Computed values

crystal; symmetry; method; result
CoAuO2; P63/mmc; derived from the RPA on the volume (on r²SCAN's orbitals); density by the RPA 10.77 g/cm³
Mg3Be4CO2N2; R-3m; r2SCAN; net magnetic moment 0.00 μB per atom
PtGeO3; Pm; r2SCAN; net magnetic moment 0.00 μB per atom
ilmenite AgSbO3; R-3; r2SCAN; electronic permittivity by r2SCAN 4.31
YIn3O6; R-3; r2SCAN; volume 13.2 Å³ per atom
NiAuO2(NO3); P-1; r²SCAN+rVV10; volume 13.3 Å³ per atom
Gd3Nb4O3; Cm; PET-OMat, harmonic, on a structure that the potential relaxed and DFT didn't; "lowest optical phonon at Γ (negative if imaginary) by a learned potential -3 cm⁻¹; highest phonon at Γ without the LO shift by a learned potential 588 cm⁻¹; lowest phonon among the waves that double the cell (negative if imaginary) by a learned potential -16 cm⁻¹; most imaginary phonon (negative, or 0 if there is none) by a learned potential -16 cm⁻¹; top of the phonon spectrum by a learned potential 606 cm⁻¹"
Li2NiFe2O5; P-1; r²SCAN+U; "density 4.83 g/cm³; energy above competing phases 20 meV/atom"